Simulation summary

Task: estimate the DFT (PBE) result for SnSiO4 (C2) (+1.5% biaxial strain in the (100) plane).
Answer: lattice parameter a 5.305 Å, b 9.570 Å, cell parameter along the c axis 9.137 Å, mass density 3.019 g/cc, average distance from each atom to its closest neighbor 1.710 Å and d$_{min}$(Si–first shell) 1.624 Å

Task: estimate the HSE03 result for cristobalite-type BAsO$_4$.
Answer: calculated VBM–CBM gap 6.16 eV

Q: What does SevenNet-l3i5 (machine-learned potential) give for Na$_4$MgTe$_2$Cl$_2$ (I4/mmm)?
A: The formation energy per atom is -1.21 eV per atom.

Task: estimate the DFT (PBE) result for CaGaAl$_2$As (P3m1) (uniaxial strain ∥ [0001]: -3%).
Answer: atomic volume 22.1 Å^3/atom